CaSnAs2 (I-42d)
functional: DFT (r2SCAN)
calculated lowest direct bandgap: 1.223 eV

Mg$_4$ZnO$_5$ (R-3m)
functional: r2SCANh
calculated band gap: 5.15 eV

Ba$_2$SrAs$_2$ (P-3m1)
functional: DFT (LDA)
direction-averaged hole mass m$_h$ (harmonic mean): 0.265 m₀

In7N3Sb4 (R3), at 6 GPa
functional: hybrid DFT (HSE06)
remark: doubtful
calculated band gap: 0.21 eV

ScSb$_3$STe$_5$ (Pm)
functional: HSE06+D3(BJ)
average electron effective mass: 0.27 m₀

Pt$_7$Ni (Fm-3m), +2% (001) biaxial strain
functional: DFT (r2SCAN)
average DOS within approximately ±0.2 eV of the Fermi level: 1.387 states/eV per atom
spin polarisation in the vicinity of the Fermi level: -31.61 %
largest on-site spin moment: 1.140 Bohr magnetons
E$_{strain}$: 9.299 meV/atom
mean in-plane stress σ$_∥$ (positive = tensile): 4.619 GPa

Fe$_2$Pd (Cmmm)
functional: vdW-DF2
V/N: 14.3 Å³ per atom

Zn$_6$TiO$_8$ (Fm-3m), -0.75% uniaxial deformation along [111]
functional: hybrid DFT (HSE06)
calculated lowest direct bandgap: 3.314 eV